HSE06 gives Zr2Zn2GaSn in #187 a K0 of 112 GPa.
r2SCAN predicts that B3As2Sb in #119 (remark: without LO-TO splitting) has a highest-frequency Γ mode without LO–TO splitting of 695 cm^-1.